{"compound": "GaAlSe3", "space_group": "Cmc21", "method": "r2SCAN and r2SCAN+rVV10", "optical permittivity ε_opt": 6.80, "ε_ion": 4.07, "refractive index": 2.61, "birefringence δ": 0.440, "sub-gap reflectivity R": 0.199, "αe [Å³ per formula unit]": 18.0}
{"compound": "CaYAl3O7", "space_group": "Cmm2", "method": "DFT (r2SCAN)", "remark": "has imaginary modes", "optical permittivity ε_opt": 3.07, "ε_ion": 8.65, "refractive index": 1.75, "birefringence δ": 0.029, "sub-gap reflectivity R": 0.075, "αe [Å³ per formula unit]": 14.5}
{"compound": "Fe4O3F5", "space_group": "Cmcm, no. 63", "method": "r2SCAN+U and HSE06", "optical permittivity ε_opt": 4.20, "ε_ion": 9.59, "refractive index": 2.05, "birefringence δ": 0.513, "sub-gap reflectivity R": 0.118, "αe [Å³ per formula unit]": 16.6}
{"compound": "Sr3Ga2N4", "space_group": "Pnna, no. 52", "method": "DFT (r2SCAN)", "optical permittivity ε_opt": 5.53, "ε_ion": 16.4, "refractive index": 2.35, "birefringence δ": 0.123, "sub-gap reflectivity R": 0.163, "αe [Å³ per formula unit]": 20.9}
{"compound": "Al2Sn2S5", "space_group": "Pna2_1, no. 33", "method": "hybrid DFT (HSE06)", "optical permittivity ε_opt": 6.57, "refractive index": 2.56, "birefringence δ": 0.139, "sub-gap reflectivity R": 0.192, "αe [Å³ per formula unit]": 33.8}
{"compound": "periclase (MgO)", "method": "hybrid DFT (HSE06)", "optical permittivity ε_opt": 2.97, "refractive index": 1.72, "birefringence δ": 0.000, "sub-gap reflectivity R": 0.071, "αe [Å³ per formula unit]": 1.76, "measured": "electronic permittivity 2.95 (square of refractive index), refractive index 1.736 (visible spectrum)"}
{"compound": "MgNb2O4", "space_group": "Pbcm, no. 57", "method": "DFT (r2SCAN)", "remark": "has imaginary modes", "optical permittivity ε_opt": 8.02, "ε_ion": 5.04, "refractive index": 2.83, "birefringence δ": 1.311, "sub-gap reflectivity R": 0.229, "αe [Å³ per formula unit]": 13.3}
{"compound": "nickelaustinite CaNi(AsO4)(OH)", "method": "hybrid DFT (HSE06)", "optical permittivity ε_opt": 3.23, "refractive index": 1.80, "birefringence δ": 0.030, "sub-gap reflectivity R": 0.081, "αe [Å³ per formula unit]": 9.96, "measured": "refractive index 1.77 (nickelaustinite, at 589 nm, least principal value, natural, contains some Cu, Zn, Fe, Mg, Co)"}
{"compound": "AgNiScF6", "space_group": "P-31c, no. 163", "method": "r2SCAN+U and HSE06", "optical permittivity ε_opt": 2.30, "ε_ion": 4.15, "refractive index": 1.52, "birefringence δ": 0.048, "sub-gap reflectivity R": 0.042, "αe [Å³ per formula unit]": 9.21}
{"compound": "Ba2InO3Br", "space_group": "P4/nmm", "method": "hybrid DFT (HSE06)", "optical permittivity ε_opt": 3.82, "refractive index": 1.95, "birefringence δ": 0.006, "sub-gap reflectivity R": 0.104, "αe [Å³ per formula unit]": 16.4}
{"compound": "BiMg2VO6", "space_group": "Pnma, no. 62", "method": "DFT (r2SCAN)", "optical permittivity ε_opt": 3.77, "ε_ion": 8.31, "refractive index": 1.94, "birefringence δ": 0.147, "sub-gap reflectivity R": 0.103, "αe [Å³ per formula unit]": 15.1}
{"compound": "K3ErV2O8", "space_group": "P-3m1, no. 164", "method": "DFT (r2SCAN)", "optical permittivity ε_opt": 3.16, "refractive index": 1.78, "birefringence δ": 0.009, "sub-gap reflectivity R": 0.079, "αe [Å³ per formula unit]": 22.5, "highest polar LO phonon frequency [cm^-1]": 1011}
{"compound": "Cu2CdGeTeS3", "space_group": "Cm, no. 8", "method": "DFT (r2SCAN)", "optical permittivity ε_opt": 9.58, "ε_ion": 2.86, "refractive index": 3.10, "birefringence δ": 0.184, "sub-gap reflectivity R": 0.262, "αe [Å³ per formula unit]": 30.8}
{"compound": "NaNbO3", "space_group": "R3c", "method": "DFT (r2SCAN)", "optical permittivity ε_opt": 4.77, "ε_ion": 34.4, "refractive index": 2.18, "birefringence δ": 0.080, "sub-gap reflectivity R": 0.138, "αe [Å³ per formula unit]": 7.96}
{"compound": "RbPt2Se3", "space_group": "R-3m, no. 166", "method": "r2SCAN and r2SCAN+rVV10", "optical permittivity ε_opt": 8.64, "ε_ion": 1.86, "refractive index": 2.94, "birefringence δ": 1.186, "sub-gap reflectivity R": 0.242, "αe [Å³ per formula unit]": 27.0}
{"compound": "La2ZnCrO6", "space_group": "P-1, no. 2", "method": "r2SCAN+U and HSE06", "optical permittivity ε_opt": 5.17, "ε_ion": 31.0, "refractive index": 2.27, "birefringence δ": 0.116, "sub-gap reflectivity R": 0.152, "αe [Å³ per formula unit]": 16.6}